| Formula | Space group | Theory | Result |
|---|---|---|---|
| Pd3Cd | I4/mmm | r2SCAN | occupation n_4d per Pd atom 9.5; centroid of the occupied Pd 4d PDOS (E$_F$ = 0) -2.34 eV; occupation n_4d per Cd atom 10; centroid of the occupied Cd 4d PDOS (E$_F$ = 0) -8.69 eV |
| Y2ScAlS6 | R3 | r2SCAN | energy separation between the two highest valence bands 0.08 eV |
| Zr4CrZn3 | P4/mmm | r2SCAN | Bader partial charge averaged over Zr sites 1.07 e; Bader partial charge averaged over Cr sites -0.96 e; Bader partial charge averaged over Zn sites -1.11 e |
| BiNiTaO$_6$ (bismuth nickel tantalum oxide) | P4$_2$nm | r2SCAN+U | splitting between the top valence band and the next same-spin band 0.00 eV |